Simulation summary

Cd2LaTaN4 (I-4m2) | TPSS | average volume per atom: 14.4 A^3/atom
hexagonal PbCdSSe (P63mc) | DFT-PBE | softest optical mode frequency at q = 0 (negative if unstable): 11.62 cm-1